Simulation summary

[r2SCAN meta-GGA] Fe2TlS2 (I4/mmm), (100) surface, 7.3 Å film: average DOS within approximately ±0.2 eV of the Fermi level = 0.584 states/eV per atom
[r2SCAN meta-GGA] intermetallic RuCu2Al6 (10-10) (P-3m1), 10.5 Å thick film: average DOS within approximately ±0.2 eV of the Fermi level = 0.429 states/eV per atom